Computed values

crystal; symmetry; case; functional; cell volume per atom [Å^3/atom]
monoclinic Ba1 Br1 Cl1 H1; Pm; (001) biaxial strain, ε = -0.5%; r²SCAN; 27.1
rhombohedral Cr1 Hf1 Mo3 Zr1; R3m; -; PET-OMat-S (machine-learned potential); 17.4